LDA gives Mo3CuAl2 (space group Pm) (on the lattice of Ti3CuAl2) a calculated bandgap energy of 0.0 eV.
MS-PBEl predicts that WRu4Al3 intermetallic (space group I4/mmm, No. 139) has a DOS near E_F (about ±0.2 eV) of 0.307 states/eV per atom.